| Crystal | Space group | Case | Theory | Remark | Result |
|---|---|---|---|---|---|
| SiOCH, modeled as methylated amorphous SiO2 with 2.8 Si-CH3 and 1.4 OH per nm² | - | reaction [C5H9N2]* + RuO4 → [C5H9N2]O2RuO2* at a full inhibitor layer of 1,3-dimethylimidazol-2-ylidene (bound by IMe + H* → C5H9N2*; 0.7 per nm²), 1.45 nm² cell | r²SCAN+rVV10 | an unconfirmed saddle; one patch of a glass that a learned potential made; the slab may have a lower form | shorter of the two C-O distances involved in the reaction at the transition state 1.98 Å; reacting C-O distance at the transition state (longer of two) 1.99 Å |
| CH2* → CH* + H* on Mo(321) | - | - | optB88-vdW//rev-vdW-DF2 | not checked against measurements | reaction energy relative to isolated adsorbed species, without coadsorbate interactions -0.67 eV |
| amorphous InGaZnO4 cooled from the melt at 270 K/ps | - | O atom (bonded to 1 In and 2 Ga; 3.91 Å from the defect) at interstitial H (charge +1; as a hydroxyl; nearest metals Ga at 2.5 Å, In at 2.7 Å, Zn at 3.0 Å, In at 3.2 Å and Ga at 3.6 Å) | HSE06 on r²SCAN geometries | such values missed their lab check; a learned potential made the glass | ¹⁷O quadrupole coupling C_Q (eQV_zz/h) 5.16 MHz |
| c-In2O3 | - | point defect Si(O) | HSE | may be too deep; a charge may not be stable; the host's gap may be too narrow; a less sure level | (5+/4+) transition level above the valence band 1.82 eV; (5+/4+) transition level below the conduction band 0.79 eV |
| monoclinic HfO2 | - | point defect Cu(Hf), charge -2, spin 1/2, about C1 symmetry, nucleus: Cu with 4 O at 1.91 to 2.11 Å, part of the defect and with the most spin | HSE | transition-metal guests' couplings missed their lab check; much of the isotropic part may be the PAW potential's error; the orbital term is left out, and may be large | ⁶³Cu principal hyperfine coupling constant (smallest in magnitude) 5.15 MHz; intermediate-magnitude principal value of the ⁶³Cu hyperfine tensor -50.3 MHz; largest-magnitude principal ⁶³Cu HFCC -889 MHz; core spin-polarization contribution to A_iso(⁶³Cu) -233 MHz |
| diamond cubic Si | Fd-3m | (Zn(Si) + Fe(i)) complex, charge -1, spin 3/2, about C3v symmetry, nucleus: Si with 4 Si at 2.34 to 2.37 Å, 4.44 Å from the atom with the most spin, mean of 6 alike | DD-PBE0 on HSE06 geometries | - | local spin population from Voronoi analysis 0.010 electrons |
| Al2O3 on Ga-terminated GaAs(001) | - | O atom (bonded to 2 Al at 1.69 to 1.71 Å with an angle of 157°; 1.9 Å into the amorphous Al2O3 from the interface) in a stack | HSE | one small model of the interface | O IAO charge (ground state) -0.95 e |
| F on Se's site in free-standing monolayer PdSe2 (pentagonal) | - | - | HSE | such values missed their lab check | (+/0) donor level above the valence band -0.13 eV; (+/0) donor level below the conduction band 2.34 eV; absolute (+1/0) transition level (vacuum level = 0) -6.10 eV; (0/−) acceptor level above the valence band 1.73 eV; (0/−) acceptor level below the conduction band 0.49 eV; absolute (0/-1) transition level (vacuum level = 0) -4.25 eV |
| La on Ru's site in a stack of amorphous HfO2 between Ru(0001) electrodes | - | 1.0 Å from the electrode's outer plane at interface 1, at a site bonded to 1 Hf + 9 Ru, 10.5×10¹³ per cm² | HSE | one site in one model; the defect moves or rebonds away from this site; run without spin; a hybrid's energy for a metal is a doubtful reference; not checked against measurements | defect formation energy at the Fermi energy of the electrode relative to double-hcp lanthanum and hcp ruthenium -0.04 eV |
| AbA-BcB-CaC-AbA-BcB-CaC stacked 6-layer MoS2 | - | sites lettered from the bottom, anions in capitals | rev-vdW-DF2 | not checked against measurements | VB edge position relative to E_vac on the upper side -5.621 eV; conduction band minimum relative to the top vacuum level -4.792 eV |
| bare Cu(111) | - | bis(ethylcyclopentadienyl)ruthenium adsorbed on a full inhibitor layer of methanesulfonic acid (bound by MeSO3H → CH3SO3* + ½ H2; 5.4 per nm²), 1.48 nm² cell, gas at 10 Pa | transition-state theory on optB88-vdW//r²SCAN+rVV10 | not checked against measurements; the reference layer relaxed to a lower form; with estimated vibrations | log10 of the equilibrium fractional coverage by the intact molecule at 250 °C, ignoring reactions -7.1 |
| Al in place of one Ru atom 4.4 Å below the Ru(10-11) surface | - | - | rev-vdW-DF2 | this method missed its lab check on pure metals | substitution energy E_sub (Al on the Ru site, elemental solid reference states) -0.62 eV |
| atomic O on the (10-10) face of β-Si3N4 with 4.5 NH2 and 4.5 NH per nm² | - | coverage 0.76 per nm² | r²SCAN+rVV10 | at best metastable, as a reacted form is lower in r2SCAN+rVV10; a bond of the surface opens | d_min(O_ads-Si_surf) 1.68 Å; d_min(O_ads-N_surf) 1.49 Å |
| Ruddlesden-Popper Sr3Ti2O7 with 2 Ca for Sr in 2 formula units | - | lowest arrangement found, stress-free, space group Cc | r²SCAN+rVV10 | not checked against measurements | greatest distance of any O atom from its ideal site 0.33 Å |
| gaseous Ni(PF3)3 | - | name: tris(trifluorophosphine)nickel | ωB97X-D3(BJ) | - | vibrational zero-point energy 0.867 eV |
| bare W(110) vs. amorphous Si3N4 (4.3 nm⁻² NH2, 4.3 nm⁻² NH) | - | initial uptake of MoCl5 after the inhibitor acetic acid (100 Pa; a layer with a one-molecule gap in each cell wherever it stays), precursor at 10 Pa | transition-state theory on r²SCAN+rVV10 (no better than guessing on published processes) | this method missed its lab check on sticking probabilities; first steps on ideal surfaces, not a film's selectivity; one patch of a glass that a learned potential made; the slab has a lower form; this approach missed its lab check on selectivity; uptake on Si3N4 is rough; uptake on W(110) is rough | lg of the substrate-to-substrate uptake rate ratio, W(110) divided by Si3N4, T = 250 °C 0.0 |